Calculated properties

r2SCAN gives the (210) surface of Mg2GeO4 (space group Fd-3m) an E_surf of 1.9 J/m2.
r2SCAN predicts that the (10-11) face of HfTe (space group P-6m2, no. 187) has an E_surf of 1.1 J/m2.
r2SCAN gives the (20-1) surface of AlCr(BO3)2 (space group C2/m) (remark: may be polar) an E_surf of 2.0 J/m2.
r2SCAN predicts that the (110) surface of HgCdSi2As4 (space group I-4) has an E_surf of 0.6 J/m2.
r2SCAN gives the (100) face of chalcopyrite zinc silicon diarsenide (space group I-42d, no. 122) an E_surf of 0.9 J/m2.
r2SCAN predicts that the (112) surface of SrCu2Si2 (space group I4/mmm) has an E_surf of 1.0 J/m2.
r2SCAN gives the (01-12) surface of Sc3ZrTc8 (space group P3m1) an E_surf of 2.5 J/m2.
r2SCAN gives the (111) face of thallium monotelluride (space group Fm-3m, no. 225) an E_surf of 0.2 J/m2.
r2SCAN+D4 predicts that the (001) face of GeSeS (space group Pmmn, no. 59) has an E_surf of 0.1 J/m2.
r2SCAN gives the (112) surface of TaNi2B2 (space group I4/mmm) an E_surf of 2.7 J/m2.
PBEsol predicts that the (103) face of Tc6GeSi (space group P4/mmm, no. 123) has an E_surf of 2.5 J/m2.
r2SCAN predicts that the (10-14) surface of Zr2CoNiGeSb (space group R3m) (no spin) (remark: may be polar) has an E_surf of 2.1 J/m2.
r2SCAN gives the (100) face of L10 NiCu (space group P4/mmm, no. 123) an E_surf of 2.1 J/m2.
r2SCAN gives the (230) surface of Ga3AlN4 (space group Pmn21) an E_surf of 2.1 J/m2.
r2SCAN+rVV10 predicts that the (11-20) face of SnGe4Se5 (space group R3m, no. 160) has an E_surf of 0.4 J/m2.
PBEsol gives the (101) surface of InBi (space group P4/mmm) an E_surf of 0.3 J/m2.